Simulation summary

CuAl6 (space group C2/m), neutral Al vacancy (next to 10 Al and 2 Cu), 28-atom cell; PBE; avg. 1NN radial relaxation around the defect (+ outward, − inward): -0.055 Å; maximum host-atom displacement Δr_max: 0.160 Å
monoclinic ordered Ba0.5Sr0.5SnO2 (space group P21); HSE06@PBE; calculated band-gap energy: 2.43 eV
NbW3Se8 (space group P-6m2), S substituting for Se (site 2 of 4), 1 in 24; PET-OMat-S (machine-learned potential) (remark: doubtful: it includes the strain energy of another functional's geometry); substitutional energy: -0.37 eV
HfSnSi2O8 (space group I-4m2), Ga substituting for Si (site 2 of 2), 1 in 6; PBEsol; a-axis length: 6.541 Å; length of lattice vector c: 6.120 Å; average distance from the dopant site to its 4 nearest neighbors: 1.808 Å; relative change in mean atomic volume: 1.750 %